[r²SCAN+rVV10] OH-terminated anatase TiO2(001) (4.7 terminal OH nm⁻²), surface O atom (bonded to Ti, and to Si of the adsorbate; 0.4 Å above the adsorbate-free surface's top heavy atom) beside reacted SiH2I2 (split into H2ISi (on O) and I (on Ti)), surface coverage 0.78 nm⁻² (remark: the real surface's full reconstruction is left out; other products may be lower): r(O-Ti) = 1.87 Å, O(surface)-Si(adsorbate) bond distance = 1.61 Å